According to r²SCAN on r²SCAN+rVV10 geometries, a B atom (bonded to 3 Cl, and to O of the surface) of intact adsorbed BCl3 on dried amorphous SiO2, with strained, exposed Si and 1.4 free OH per nm² (coverage 0.69 per nm²) (remark: one small patch, and a learned potential made the glass; the surface is metastable, as it has a lower form; at best metastable, as a reacted form is lower) has a Bader charge on B in the ground state of 2.11 e, a net Bader charge of the core-ionized boron atom, core-hole charge included of 0.80 e and a Bader electrons gained by the adsorbate upon core-hole creation (overestimates the charge transfer) of 0.32.
At the rev-vdW-DF2 level, an ordered monolayer of the thiol C10H5F17S (R-SH → RS* + ½ H2, R = 1H,1H,2H,2H-perfluorodecyl) on bare Cu(111) surface (molecular coverage 2.6 nm⁻², 1 per periodic cell) (remark: not checked against measurements; without the metal adatoms that real thiolates bind) shows an energy of reaction per attached molecule starting from the unfunctionalised substrate and the gas (negative if downhill) of -1.58 eV and an area-normalised energy of reaction between the uncoated substrate and the vapour (negative when exothermic) of -4.1 eV/nm².
According to DD-r²SCAN, interstitial B in monoclinic HfO2 (P21/c) (net spin 1 μB at charge +2 and 0 μB at charge +1, in a metastable form at charge +1) (remark: one charge is never the lowest (negative U); such values missed their lab check) has a classical (Franck-Condon) emission energy for radiative electron capture at charge +2 of 0.87 eV and a Franck-Condon photoionization energy for electron release from charge +1 of 3.95 eV.
At the ωB97M-V//ωB97X-D3(BJ) level, gaseous IrO2Cl2 (name: dichlorodioxoiridium) shows an energy of the optimised cation relative to the vertically ionised molecule of -0.28 eV and an energy change of the anion on relaxation from the neutral geometry of -1.37 eV.
At the HSE06 on r²SCAN geometries level, an O atom (bonded to 2 In and 2 Zn; 3.17 Å from the defect) at an O vacancy holding one H (charge -1; as H on metal; the missing O was bonded to 1 In and 3 Zn; nearest metals Zn at 1.5 Å, Zn at 2.0 Å, Zn at 2.1 Å, In at 2.1 Å and In at 3.5 Å) in amorphous ternary oxide containing indium and zinc in a mole ratio of 1 to 3 (remark: such values missed their lab check; a learned potential made the glass; it may ionize in a larger cell; metals trap two of the electrons, and in HSE06 such forms are almost never as stable as charge +1; the sign means little, as η is near 1) shows a ¹⁷O quadrupole coupling C_Q (eQV_zz/h) of 2.29 MHz.
At the optB88-vdW//rev-vdW-DF2 level, the elementary step CHCHCH* + * → C2H2* + CH* on Si-terminated NiSi2(111) (remark: the same calculation in rev-vdW-DF2 missed its lab check) shows a transition-state energy relative to the adsorbed reactant of 2.44 eV.
At the rev-vdW-DF2 level, the reaction Ru(chd)(CO)3* → Ru(chd)(CO)2* + CO* on Ru/Si-terminated CsCl-type RuSi(110) precovered with 12.9 Si per nm² (1.7 nm² cell, chd: 1,3-cyclohexadiene) (remark: this method missed its lab check on clean surfaces' barriers) shows a transition-state energy relative to the adsorbed reactant of 0.89 eV and a TS energy vs. gas-phase reactant of 0.17 eV.
According to B2GP-PLYP-D3(BJ)//ωB97X-D3(BJ), the gas-phase dissociative ionization e⁻ + GeF4(NHMe2) → GeF3(NHMe2) + F⁺ + 2 e⁻ (remark: not checked against measurements) has a 0 K thermochemical limit for the reaction of 22.71 eV.
At the LAK on r²SCAN geometries level, an O atom (bonded to 1 Ga and 2 Zn at 1.85 to 2.03 Å) in amorphous 1:1:2 indium-gallium-zinc oxide (pristine structure from quench run 2) (remark: such values missed their lab check; a learned potential made the glass) shows a ¹⁷O quadrupole coupling C_Q (eQV_zz/h) of -3.13 MHz.
At the a collision-limit estimate on ωB97M-V//PBE0-D3(BJ) with Lindemann falloff level, the gas-phase reaction Co(CO)3(NO) → Co(CO)3 + NO (remark: not checked against measurements; spin-contaminated) shows a log10 of the upper limit to the rate constant in s⁻¹ at 300 °C in 100 Pa of N2 of 2.8.
According to a collision-limit estimate on PBE0-D3(BJ), the gas-phase reaction Cr(guan)3 → Cr(guan)2 + guan (guan: N,N'-diisopropyl-2-dimethylamidoguanidinato) (remark: not checked against measurements) has an upper limit of log10 k∞ (k∞ in s⁻¹) at 200 °C of -2.2, an upper limit of log10 k∞ (k∞ in s⁻¹) at 300 °C of 2.0 and an upper limit of log10 k∞ (k∞ in s⁻¹) at 400 °C of 5.0.
At the r²SCAN ΔSCF on r²SCAN+rVV10 geometries level, a C atom (in C8H25N4Zr; bonded to 3 H and N; one of 8 alike) of reacted Zr(NMe2)4 (turned into C8H25N4Zr (with H from the slab, on O)) on OH- and H-passivated Si(100)-2×1 (one of each per dimer, OH lining one side of the row and H the other) (0.85 nm⁻² coverage) (remark: its lab check passed, but had no case like this; other products may be lower) shows a C 1s core-level binding energy (CLBE, from the surface's pre-adsorption vacuum level, aligned to one measured peak) of 290.14 eV.